DFT results

1. substitutional F at the O site in a-InGaZnO with In:Ga:Zn = 2:3:1, at an O site originally bonded to Ga at 1.94 Å, Ga at 2.06 Å, In at 2.23 Å, In at 2.37 Å: DD-PBE0 (remark: a learned potential made the glass; not checked against measurements; one site in one model) transition level (+/−) below E$_c$ -0.43 eV
2. the Σ19 (116)[1-10] symmetric tilt grain boundary in rock-salt MgO: PBEsol (remark: not checked against measurements) work of separation (W$_{sep}$) 1.08 J/m2
3. the transition state for diffusion of H into the Si-terminated tetragonal WSi2(112) surface, 1.2 H atoms/nm², between its most stable site on the surface and that up to 2.15 Å deep: rev-vdW-DF2 greatest distance moved by a host atom 0.46 Å, deformation energy E$_{def}$ of the host lattice 0.71 eV
4. gaseous W(OH)3, name: trihydroxotungsten: ωB97X-D3(BJ) (remark: a ground state's spin is unsure) zero-point energy 1.087 eV, ω$_{min}$ (harmonic) 140 cm-1, highest harmonic frequency ω$_{max}$ 3858 cm-1
5. 0°-aligned WSe$_2$ bilayer undergoing interlayer slip from AbA-BcB to AbA-CaC stacking, at +2% biaxial strain, sites lettered from the bottom, anions in capitals: optB86b-vdW (remark: not checked against measurements; sensitive to the choice of valence shells) interlayer binding energy per unit area 24.32 meV/Å^2, interlayer sliding barrier 17.30 meV per unit cell, sliding barrier per area ΔE/A 1.767 meV/Å^2, critical shear stress for interlayer sliding 461 MPa
6. GaAs in F$\bar{4}$3m, in compression along [111], other stresses relaxed: r2SCAN (remark: past the first instability in r2SCAN) lateral strain normal to both the load axis and [1$\bar{1}$0] at 20% axial compression 6.0 %, lateral strain normal to both the load axis and [1$\bar{1}$0] at 22% axial compression 7.0 %, lateral strain normal to both the load axis and [1$\bar{1}$0] at 24% axial compression 8.3 %
7. Si$_{0.5}$Ge$_{0.5}$(100)(2×1) with one H on each dimer atom and 4.9 HF per nm² adsorbed onto it, 1.23 nm² cell: RPBE//r²SCAN+rVV10 (remark: a rebuilt layer, which a real surface needn't reach; one random arrangement of the alloy; r2SCAN+rVV10 missed its lab check on level shifts) vacuum-level shift ΔE$_{vac}$ from the unmodified surface, with the slab-interior potential as reference 0.44 eV
8. the gas-phase dissociative ionization e⁻ + GeMe3(Me-amd) → GeMe3 + Me-amd⁺ (rearranged) + 2 e⁻, Me-amd: N,N'-dimethylacetamidinato: PBE0-D3(BJ)//ωB97X-D3(BJ) (remark: not checked against measurements) thermochemical onset at 0 K 11.44 eV
9. splitting of a free RhClBr molecule into neutral RhBr and Cl fragments: ωB97M-V//ωB97X-D3(BJ) (remark: not checked against measurements) ΔE$_{diss}$(0 K) 2.98 eV
10. an antiparallel bilayer of boron phosphide on WS2 in AbA Ba stacking, sites lettered from the bottom, anions in capitals, strained to a common lattice: rev-vdW-DF2 (remark: not checked against measurements) electrostatic potential difference (vacuum above minus vacuum below) 103.4 mV, interlayer shear mode frequency in the rigid-layer approximation 11.1 cm-1, layer-breathing mode (LBM) frequency for rigid layers 52.8 cm-1
11. orthorhombic Pca2_1 Hf$_{0.5}$Zr$_{0.5}$O$_2$ with La and Ti on 12.5% and 6.25% of the cation sites and compensating V_O on 3.12% of the O sites, stress-free, one quasi-random Hf13Zr13La4Ti2O62 cell, uniform polarization reversal with the polar and spacer layers swapping roles: r²SCAN+rVV10 (remark: includes an atom's hop to another site) cell volume per cation at the saddle point 34.56 Å³, computed band-gap energy (at the transition state) 3.1 eV
12. V_N near the interface of coherently strained Al$_{0.25}$Ga$_{0.75}$N on GaN(0001), 0.9 Å into the GaN from interface 2, the N face, (000-1), of GaN against Al0.25Ga0.75N, at a site bonded to 1 Al + 3 Ga: TASK (remark: one site in one model; the same calculation in HSE06 missed its lab check) Hubbard U of the defect level, U_eff, with q = +2 as the middle charge state -0.32 eV, Hubbard U of the defect level, U_eff, with q = +1 as the middle charge state 2.88 eV, Hubbard U of the defect level, U_eff, with q = 0 as the middle charge state 0.16 eV
13. Al substituting for Sc at the coincidence interface of Al3Sc(111) with Ti(0001), one antisite atom per 0.87 nm², matched at 1:4 surface cells, rotated by 0°, Ti strained by -1.6% and -1.6%: r2SCAN (remark: not checked against measurements; an idealized interface, with no sites tried inside the Ti) E$_{seg}$ at the most stable segregation site, relative to a substitutional site in bulk Al$_3$Sc (negative if bound) -1.60 eV
14. amorphous In-Ga-Zn-O (In:Ga:Zn = 4:1:1), O atom (neighbours Zn at 1.98 Å (which has 5 O), In at 2.13 Å (4 O), In at 2.16 Å (6 O), In at 2.22 Å (6 O); 2.96 Å from the defect) at an O vacancy (charge 0; the missing O was bonded to 2 In, 1 Ga and 1 Zn; nearest metals Ga at 1.3 Å, In at 2.0 Å, In at 2.4 Å, Zn at 2.5 Å and In at 3.5 Å): r2SCAN (remark: not checked against measurements; a learned potential made the glass; with the core hole its sign may differ) O 1s binding energy shift in the initial-state approximation, relative to the O mean in the pristine film 0.16 eV, initial-state chemical shift of the O 1s XPS binding energy from the same atom's defect-free value 0.51 eV
15. the product complex of the gas-phase protolysis Mo(CH2CHCH2)Cp(CO)2 + HCl → MoCpCl(CO)2 + CH3CHCH2, singlet: ωB97X-D3(BJ) entropy relative to the separated reactants at 298 K and 1 bar -140.1 J/(mol K), q$_{Hirshfeld}$ (first reactant fragment) 0.29 e
16. zircon-type HfSiO$_4$, complex of a nitrogen dopant on an oxygen site and the hydrogen interstitial ($\mathrm{N_{O}}$–$\mathrm{H_{i}}$), charge +1, spin 1/2, about C1 symmetry, nucleus: Hf with 7 O at 2.04 to 2.30 Å, 1 N at 2.23 Å and 1 H at 2.55 Å, 2.23 Å from the atom with the most spin: HSE06 (remark: this charge is never the stable one; the isotropic part lacks core polarization) smallest-magnitude principal value of the ¹⁷⁷Hf hyperfine tensor -14.7 MHz, intermediate-magnitude principal value of the ¹⁷⁷Hf hyperfine tensor -14.9 MHz, largest-magnitude principal value of the ¹⁷⁷Hf hyperfine tensor -15.7 MHz